Calculated properties

| Formula | Space group | Case | Theory | Result | lab value |
|---|---|---|---|---|---|
| NiTeO₄ | P2₁/c, monoclinic | - | r²SCAN+U | minimum anti-site pair energy 3.14 eV | - |
| UB₄(201) surface | P4/mbm, tetragonal | - | r²SCAN+rVV10 | surface energy per unit area 2.5 J m-2 | - |
| IrCu₆₃ | Fm3̄m, cubic | no spin | r2SCAN | volume 12 Å^3/atom | - |
| BaZnSbF(100) surface | P4/nmm, tetragonal | - | r²SCAN+rVV10 | surface energy per unit area 0.7 J m-2 | - |
| SrIrAl₄Si₂ | P4/mmm, tetragonal | - | r2SCAN | density ρ 4.98 g/cm^3; E_compound − E_competing phases -47 meV atom⁻¹; cohesive energy (E_coh) 4.69 eV per atom; N(EF) 0.22 per eV per atom | - |
| CaLa₂PtO₆(101̄) surface | P2₁/c, monoclinic | - | r²SCAN+rVV10 | surface energy per unit area 1.6 J m-2 | - |
| rock salt BaTe | - | - | HSE06 | theoretical lowest direct bandgap 2.71 eV; theoretical electronic band gap Eg with SOC included 2.01 eV | - |
| BeAl₂SiN₄ | I4̄2m, tetragonal | - | an optimally tuned hybrid (PBE-based) | theoretical direct–fundamental bandgap difference (optimally tuned hybrid functional) 0.00 eV; tuned fraction of short-range exact exchange 29.7 %; spatial spread of the Wannier orbital on which the hybrid functional is tuned 1.22 Å² | - |
| In4HfSe8 | R3m | - | the study of doping limits (r²SCAN+rVV10, against HSE06's band edges) | p-type Fermi-level pinning energy above the valence-band maximum 0.62 eV; n-type doping limit (E_CBM − EF) -0.33 eV; min(n-type doping limit below CBM, p-type doping limit above VBM) -0.33 eV | - |
| AgBi3 | Imm2 | - | r²SCAN+rVV10 | enthalpy of formation 0.2 eV per atom | - |
| Ce₂Mn₃Cu₉As₇ | P6̄, hexagonal | - | r2SCAN | total magnetic moment per atom 0.0 μ_B/atom | - |
| tetragonal Na3PS4 | P-421c | - | r2SCAN | density ρ 2.22 g/cm^3; E_compound − E_competing phases -46 meV atom⁻¹; cohesive energy (E_coh) 3.36 eV per atom | Na3PS4 (cubic, I-43m): density = 2.2 g/cm³ (approximate value) |
| Y₃AlO₆ | Cmc2₁, orthorhombic | - | the study of doping limits (r²SCAN, against HSE06's band edges) | n-type doping limit (E_CBM − EF) 0.52 eV; p-type Fermi-level pinning energy above the valence-band maximum 0.98 eV | - |
| V₂Ru₃Be(102) surface | P4/mmm, tetragonal | - | r2SCAN | work function Φ 4.7 eV | - |
| Tb₂Ni₂Al | Immm, orthorhombic | - | r2SCAN | K0 96 GPa | - |
| LiBaNi(AsO₄)₂ | P1, triclinic | - | r²SCAN+U | enthalpy of formation -1.9 eV per atom | - |